DFT results

Compound & System & Theory & Quadrupole coupling eQVzz/h of ²⁷Al [MHz] & Net spin on the atom (in its Voronoi cell) [electrons] \\
\hline
AlN & nearest-neighbor Zr_Al–O_N pair, charge +1, spin 1/2, about Cs symmetry, nucleus: Al with 4 N at 1.86 to 1.90 Å, 3.19 Å from the atom with the most spin, mean of 2 alike & r2SCAN on HSE06 geometries & -2.68 & 0.006 \\